Task: estimate the r2SCAN+U shifted to the HSE06 gap result for MoO6Sr4 (space group C2/c).
Answer: refractive index at 589 nm (along b) 1.96, refractive index at 589 nm (at 13° from c) 2.02 and refractive index at 589 nm (at 14° from a) 2.16

Task: estimate the r2SCAN shifted to the HSE06 gap result for Bi2NpO8Y (space group Cmmm).
Answer: refractive index at 589 nm (along a) 2.59, refractive index at 589 nm (along b) 2.53 and refractive index at 589 nm (along c) 2.44